DFT results

When a C atom (in CH3O; bonded to 3 H and O) of reacted MeOH (split into CH3O (on Hf) and H (on O)) on bare amorphous HfO2 (coverage 0.84 per nm²) is calculated with HSE06 ΔSCF on r²SCAN+rVV10 geometries (remark: not checked against measurements; one small patch, and a learned potential made the glass; other products may be lower), the core-level C 1s binding-energy shift (relative to C bonded to 3 H and O in gaseous MeOH) is -1.45 eV.